crystal; symmetry; system; theory; remark; result
monoclinic HfCrCuSe4; P2/m, #10; -1% uniaxial deformation along [001]; DFT-PBEsol; -; volume 19 A^3/atom
hexagonal InNbScC; P-6m2, #187; -; PET-OMat-S (machine-learned potential); without LO-TO splitting; top zone-centre optical mode 563 cm⁻¹
orthorhombic ReTa; Cmmm, #65; -; PET-OMat-S (machine-learned potential); -; volume 16 A^3/atom
alpha-NaS; P-62m; +1.6% biaxial strain in the (0001) plane; DFT-PBE; -; electron effective mass m* 0.38 m0